WO3 (#122)
functional: r2SCAN+U
calculated electronic band gap: 3.30 eV
expt.: WO3 (P21/c): band gap 2.8 eV (n-type)

CsKAs (R-3m), (0001) surface
functional: r2SCAN+rVV10
surface formation energy: 0.17 J/m2

Gd4Ga2O9 (P21/c)
functional: r2SCAN meta-GGA
calculated electronic band gap: 4.13 eV

Sc2TiB4S (#187), spin-orbit: if heavy
functional: r2SCAN meta-GGA
lowest principal value of ρe-ph at room temperature from r2SCAN with any correction for spin-orbit interaction: 10.83 μΩ cm
maximum-to-minimum directional resistivity ratio from r2SCAN with any spin-orbit coupling correction: 8.14
electrical resistivity due to phonon scattering at 77 K in the Ziman approximation, using r2SCAN with any correction for spin-orbit interaction: 0.55 μΩ cm
temperature coefficient of the phonon-limited resistivity at room temperature: 0.508 % per K
electron transport relaxation time τtr at room temperature (Drude model, r2SCAN, incl. any SOC correction): 20.6 fs
ωp (r2SCAN + SOC correction, if any): 3.94 eV

ScMo2SiS7 (#149)
functional: r2SCAN meta-GGA
cell volume per atom: 21.4 Å³ per atom

CsCoMn2O6 (#162)
functional: r2SCAN+U
remark: the magnetic order is undecided
magnetic moment per atom: 0.60 μB/atom

BaZnMoF7 (P21/c)
functional: r2SCAN+U
modulus of elasticity in shear: 24 GPa
modulus of elasticity in tension: 63 GPa

InGaS2 (#62)
functional: r2SCAN+rVV10
cell volume per atom: 23.7 Å³ per atom

TiVO3 (R-3)
functional: r2SCAN+U with independent particles and r2SCAN+U's gap, at long wavelengths
zero-frequency birefringence at the independent-particle level: 0.173
long-wavelength refractive index (IPA): 3.07

Ag2GaBO4 (I-4)
functional: AMSET without the carriers' screening of phonons (r2SCAN's bands fitted to HSE06's, with spin-orbit coupling)
fraction of hole scattering due to polar phonons in the pure crystal at 600 K: 88 %
p-type power factor anisotropy at 600 K (AMSET, best-axis peak over worst-axis value at the same doping): 1.8
maximum p-type power factor along the best axis at 600 K from AMSET: 3.0 μW/(cm K²)
electrical conductivity σ computed with AMSET for 10¹⁹ cm⁻³ hole doping at 600 K: 1 S/cm
μh (p = 10¹⁹ cm⁻³, 600 K, AMSET): 0.0 cm²/(V s)

PdSeS (P212121), temperature: 900, bands: hse06, carriers: electrons, doping: 19
functional: AMSET without the carriers' screening of phonons (r2SCAN's bands fitted to HSE06's, with spin-orbit coupling)
relative contribution of polar optical phonons to electron scattering in the pure crystal at 900 K: 70 %
Fröhlich scattering rate for electrons in the pristine material at 900 K: 22.3 per ps
σ (AMSET, ne = 10¹⁹ cm⁻³, T = 900 K): 91 S/cm
thermoelectric power from AMSET for 10¹⁹ electrons/cm³ at 900 K: -458 uV/K

Ba2Re2O9 (Pnma), gap: G0W0
functional: the Bethe-Salpeter equation (on r2SCAN's bands)
Bethe-Salpeter binding energy Eb of the first singlet exciton: 1.310 eV
energy offset ΔE of the lowest optically bright exciton from the lowest singlet state: 304 meV
energy spacing from the lowest singlet exciton (S1) to the first nondark one: 177 meV
singlet–triplet exchange splitting of the lowest exciton: 922.7 meV

Ge5P6 (#12), (1 0 0)-oriented surface
functional: r2SCAN meta-GGA
valence band maximum below the vacuum level: 5.66 eV

Bi4Si3O12 (I-43d)
functional: r2SCAN meta-GGA
E_form: -2.18 eV atom⁻¹

BaCu3O4 (#65), temperature: 300
functional: Boltzmann equation in r2SCAN+U
average frequency-normalised phonon broadening at room temperature at the r2SCAN+U level: 2.6 %
κC/(κP + κC) at room temperature (r2SCAN+U phonon BTE): 6.43 %

Ti3Mn3GaGe2 (#189), (10-11)-oriented surface
functional: r2SCAN meta-GGA
surface formation energy: 1.96 J/m2